Calculations on La4Zn2O (I4/mmm) with r2SCAN+rVV10 (remark: with most of the surface rearranged) yield an elongation of the equilibrium crystal shape of 1, a flatness of the equilibrium crystal habit of 1.09, a Wulff-shape surface energy Σγ_hkl A_hkl/ΣA_hkl of 1.022 J m-2, an energy of formation for a particle 5 nanometres in size of -0.832 eV atom⁻¹ and a sphericity (Wulff construction) of 0.97.